crystal	space group	system	experiment	method	remark	γ_surf [J m-2]
wurtzite ZnSe	P63mc	(10-10) surface, 14.0 Å film	ZnSe (F-43m): surface energy 0.6 J/m² ((110) face, fracture energy, fracture experiments)	PBE	-	0.3
Li2FeNiO4	I-4m2	(100) surface, 5.9 Å film	-	LDA	-	0.8
ordered Ge0.5Si0.5O2 (010)	P21/c	8.7 Å film	-	rigid-ion Morse (force field)	-	1.9
Y2GaInN4 (11-20)	R-3m	5.0 Å film	-	PBEsol	-	2.0
CoCu (001)	Pmmn	20.1 Å film	-	PBEsol	-	2.1
Sc2GaN3	P-3m1	(10-10) surface, 5.4 Å film	-	PBE	doubtful: it includes the strain energy of another functional's geometry	2.2
LiFe6Ge4 (0001)	R-3m	6.4 Å film	-	MACE-MPA-0 (machine-learned potential)	-	1.4
BaSrF2Cl2 (110)	Imma	6.5 Å film	-	revTPSS	doubtful: it includes the strain energy of another functional's geometry	0.4
CoAg (11-20)	R-3m	8.1 Å film	-	PBE	-	1.0
MgZr3 (111)	Pm-3m	5.1 Å film	-	PBEsol	-	1.6
L21 Ni2MgSn (110)	-	10.8 Å film	-	PBEsol	-	1.2
tetragonal SrC2	I4/mmm	(110) surface, 11.6 Å film	-	PBE	-	0.3
In5P4Sb	R3m	(11-20) surface, 6.4 Å film	-	PBEsol	-	0.6
CrMnSe2 (10-10)	P-3m1	13.2 Å film	-	PET-OMat-S (machine-learned potential)	not the ground state	0.4
half-Heusler yttrium platinum antimonide (110)	-	13.9 Å film	-	PBEsol	-	1.3
ordered Ga0.5Al0.5N (010)	Pmc21	5.4 Å film	-	PBEsol	-	1.7
MoNi	P4/mmm	(110) surface, 11.1 Å film	-	PBEsol	-	2.8
SrPtIn2 (001)	Cmcm	4.0 Å film	-	PBE	-	0.8
ThCr2Si2-type BaZn2P2 (100)	-	5.9 Å film	-	PET-OMat-S (machine-learned potential)	-	0.7
β-gallia (001)	C2/m	5.6 Å film	-	r2SCAN	doubtful: it includes the strain energy of another functional's geometry	0.9
BaAg2S2 (11-20)	P-3m1	8.6 Å film	-	r2SCAN+D4	doubtful: it includes the strain energy of another functional's geometry	0.6
α-titanium(II) oxide (100)	C2/m	14.1 Å film	-	r2SCAN	doubtful: it includes the strain energy of another functional's geometry	2.5
Ni2B	I4/mcm	(101) surface, 8.0 Å film	-	PET-OMat-S (machine-learned potential)	-	2.3
Fe3CoB2 (110)	Fmm2	5.3 Å film	-	r2SCAN	doubtful: it includes the strain energy of another functional's geometry	2.6
CoNiB2 (100)	Pmn21	5.9 Å film	-	LDA	doubtful: it includes the strain energy of another functional's geometry	3.4
tetragonal scheelite bismuth orthovanadate (001)	-	11.6 Å film	-	PBE+U	-	0.4
Ta2W2TiC5 (110)	I4/mmm	4.4 Å film	-	PBEsol	-	1.7
Cs2CdF4 (001)	I4/mmm	22.3 Å film	-	MACE-MPA-0+D3(BJ) (machine-learned potential)	-	0.3
chalcopyrite AgGaS2	I-42d	(110) surface, 12.0 Å film	-	r2SCAN	-	0.5
Ta3CN2 (010)	Amm2	9.2 Å film	-	PBE	-	3.1
TiTaGe2	Amm2	(010) surface, 6.0 Å film	-	r2SCAN	doubtful: it includes the strain energy of another functional's geometry	1.7
ZnSiN2	R3m	(11-20) surface, 4.6 Å film	-	PBE	-	1.3